Computed values

Compound & Space group & System & Method & Remark & Mean initial-state B 1s binding energy shift of 3 atoms at 1.9 Å from the defect centre, relative to the pristine crystal [eV] & Mean initial-state B 1s binding energy shift of 3 atoms at 2.7 Å from the defect centre, relative to the pristine crystal [eV] & Mean initial-state B 1s binding energy shift of 3 atoms at 3.2 Å from the defect centre, relative to the pristine crystal [eV] \\
\hline
BN & F-43m & C on N's site next to a vacancy of B, charge -2 & r2SCAN & such values missed their lab check, which had only other elements & -1.92 & -1.71 & -1.57 \\